DFT results

According to r²SCAN, S bound to the Ti vacancy in AlTi (No. 123) (S coordination: 4 Ti + 8 Al) (remark: not checked against measurements; run without spin, though r2SCAN would give the crystal moments) has a binding energy of interstitial S to the vacancy (positive if they attract, without zero-point energy) of 2.20 eV and a binding energy of interstitial S to the vacancy (positive if they attract, with zero-point energy) of 2.24 eV.

According to r²SCAN, S bound to the Ni vacancy in AlNi (No. 221) (S coordination: 8 Al + 6 Ni) (remark: not checked against measurements) has a binding energy of interstitial S to the vacancy (positive if they attract, without zero-point energy) of 2.69 eV and a binding energy of interstitial S to the vacancy (positive if they attract, with zero-point energy) of 2.74 eV.